{"formula": "ordered Ta1.5Nb0.5O5", "sg": "Pm, No. 6", "case": "+1% uniaxial deformation along [010]", "xc": "MACE-MPA-0 (machine-learned potential)", "remark": "doubtful", "E(ε) − E(0) [meV/atom]": 2.679, "uniaxial stress (tension positive) [GPa]": 5.929}
{"formula": "L10 FeNi", "sg": "P4/mmm, No. 123", "case": "biaxially strained by -1% in the (001) plane", "xc": "SevenNet-l3i5 (machine-learned potential)", "E(ε) − E(0) [meV/atom]": 1.541, "average in-plane stress (tensile positive) [GPa]": -2.260}
{"formula": "Ti3Sr2BaO9", "sg": "P-3m1, No. 164", "case": "biaxially strained by -1% in the (0001) plane", "xc": "MACE-MPA-0 (machine-learned potential)", "E(ε) − E(0) [meV/atom]": 2.934, "average in-plane stress (tensile positive) [GPa]": -3.798}
{"formula": "NiCoGeSi", "sg": "Pmm2, No. 25", "case": "-3% (100) biaxial strain, out-of-plane dimension fixed", "xc": "r²SCAN", "remark": "doubtful", "E(ε) − E(0) [meV/atom]": 32.30}
{"formula": "Al2Ga4P3As3", "sg": "P3m1, No. 156", "case": "under uniaxial strain of +1% in the [11-20] direction, other dimensions fixed", "xc": "PET-OMat-S+D3(BJ) (machine-learned potential)", "E(ε) − E(0) [meV/atom]": 0.864, "uniaxial stress (tension positive) [GPa]": 1.295}
{"formula": "CaSrNF", "sg": "R3m", "case": "+1% biaxial strain in the (0001) plane", "xc": "GGA-PBEsol", "E(ε) − E(0) [meV/atom]": 1.370, "average in-plane stress (tensile positive) [GPa]": 1.486}
{"formula": "Mg2GeO4", "sg": "P-3m1", "case": "-0.5% biaxial strain in the (0001) plane", "xc": "MACE-MPA-0 (machine-learned potential)", "E(ε) − E(0) [meV/atom]": 0.387, "average in-plane stress (tensile positive) [GPa]": -1.094}
{"formula": "GaAl3As4", "sg": "Amm2", "case": "-2.4% biaxial strain in the (100) plane", "xc": "GFN1-xTB (tight binding)", "E(ε) − E(0) [meV/atom]": 9.374, "average in-plane stress (tensile positive) [GPa]": -2.804}